DFT results

* Sr2YTaO6 [P21/c]: DFT (r2SCAN) energy of formation -3.47 eV per atom
* ClHoO3Ti [C2/m, No. 12]: r2SCAN+rVV10 energy of formation -3.49 eV per atom
* AsCl3 [P212121, No. 19]: HSE06+D3 energy of formation -0.83 eV per atom
* NiO8Sr4Ta [Cmmm, No. 65]: r2SCAN+U energy of formation -2.90 eV per atom